compound & space group & theory & remark & result \\
\hline
Ta3Ti & Immm, no. 71 & DFT-r2SCAN & - & volume 18 Å^3/atom \\
fluorite CaF2(111) on top of cubic RbF(100) & - & r²SCAN+rVV10 & - & work of separation W_sep 0.262 J m-2; minimum interfacial distance 2.33 Å; interfacial dipole shift 1.89 eV \\
Pm-3n Nb3Pt(110) on P-3m1 Mg3Nb6O11(11-20) & - & r²SCAN+rVV10 & this method failed a lab check: work of separation & work of separation W_sep 3.22 J m-2 \\
hexagonal TiB2(0001) on top of fcc Cu(100), lattice match 4 & - & r²SCAN+rVV10 & - & work of separation W_sep 4.45 J m-2; minimum interfacial distance 2.52 Å; work function difference (film minus the substrate) 0.328 eV \\
monolayer antimonene/Zn(10-10) & - & r²SCAN+rVV10 with HSE06 band edges & this method failed a lab check: a barrier's change between two contacts, against spectra & n-type SBH 0.772 eV; p-type SBH 0.698 eV \\
CuYO3 & Pbcm, no. 57 & r²SCAN+U & - & shear modulus 68 GPa; elastic modulus (E) 175 GPa \\
orthorhombic YF3(101)/monoclinic BiO2(111) & - & r²SCAN+rVV10 with HSE06 band edges & - & VBO (film relative to the substrate) -2.71 eV; CBO (film relative to the substrate) 5.29 eV \\
delafossite PtCoO2(0001) on top of perovskite Ti3AlC(111), lattice match 4 & - & r²SCAN+rVV10 & - & work of separation W_sep 7.42 J m-2; minimum interfacial distance 2.32 Å; work function difference (film minus the substrate) 0.746 eV \\